Calculations on a surface Ir atom (bonded to 9 Ir, and to W of the adsorbate; level with the adsorbate-free surface's top heavy atom; one of 3 alike) beside the adsorbed product of the step W(CO)5* → W(CO)4* + CO* (earlier: W(CO)6 dissociates at its bond to CO) on bare (111)-oriented iridium surface (coverage 0.98 per nm²) with r2SCAN ΔSCF on r2SCAN+rVV10 geometries (remark: its lab check passed, but had no case like this; the product may have lower forms) yield an Ir 4f7/2 BE (vs. EF, one-point calibration to experiment) of 60.49 eV, an Ir 4f7/2 CLS relative to the substrate component of -0.32 eV, an Ir 4f7/2 initial-state shift vs. the substrate line of -0.38 eV and a relaxation contribution to the Ir 4f7/2 chemical shift with respect to the substrate peak of 0.06 eV.